Simulation summary

Hg3B2O6 [R-3c, no. 167], 2D sheet, 1 layer thick by PBE+D3(BJ) → theoretical minimum direct band gap 3.436 eV